First-principles data

| compound | system | functional | remark | result |
|---|---|---|---|---|
| W-substituted R3m InGaZnO₄ (Zn-site fraction 4%, dopant density 4.9×10²⁰ cm⁻³) | crystal with Ga and Zn in separate layers, periodic array of neutral dopants, at the undoped r2SCAN lattice, site symmetry 3m, no spin-orbit coupling | DFT (r2SCAN) | not checked against measurements | Fermi level above the conduction band edge (undoped host with as many electrons in jellium) 1.140 eV |
| Zn₂SnO₄ (P₄₁₂₂), with 12.5% of Zn replaced by W (3.1 × 10^21 cm^-3) | periodic array of neutral dopants, site beside 6 O, at the undoped r2SCAN lattice, site symmetry 2, no spin-orbit coupling | LAK on r2SCAN geometries | not checked against measurements; the Fermi level is uncertain | Fermi level above the conduction band edge 1.774 eV |